Mg<sub>2</sub>STe (space group R3m), (11-20) surface, 10.6 Å film
functional: DFT-PBEsol
γ<sub>surf</sub>: 0.4 J/m2

CuGePS (space group R3m), (11-20) surface, 9.3 Å film
functional: r2SCAN+rVV10+SOC
theoretical minimum direct band gap: 0.596 eV

LaCoPdSb2 (space group P4/nmm), (110) surface, 6.8 Å film
functional: MACE-MPA-0 (machine-learned potential)
γ<sub>surf</sub>: 0.8 J/m2

MgLa3O (space group Pm-3m), neutral La vacancy, 40-atom cell
functional: rev-vdW-DF2
D(E) averaged from about 0.4 eV below to about 0.4 eV above E<sub>F</sub>: 0.846 states/eV per atom

Ga<sub>6</sub>AlP<sub>4</sub>As<sub>3</sub> (space group Imm2), silicon atom occupying a phosphorus lattice site (Si<sub>P</sub>) (site 2 of 4), 1 in 8
functional: hybrid DFT (HSE06)
theoretical largest E<sub>g</sub> near the Fermi energy: 1.555 eV
theoretical E<sub>LUMO</sub> − E<sub>HOMO</sub>: 0.000 eV

V<sub>4</sub>CrIr<sub>5</sub> (space group P4/mmm), (110) surface, 7.6 Å film
functional: hybrid DFT (HSE06)
D(E) averaged from about 0.2 eV below to about 0.2 eV above E<sub>F</sub>: 0.766 states/eV per atom

In<sub>2</sub>STe<sub>2</sub> (space group Imm2), (100) surface, 6.5 Å film
functional: rev-vdW-DF2
electron affinity (EA): 4.2 eV

Sc<sub>4</sub>Ru<sub>3</sub>Ga (space group R-3m)
functional: optB88-vdW
D(E) averaged from about 0.4 eV below to about 0.4 eV above E<sub>F</sub>: 0.487 states/eV per atom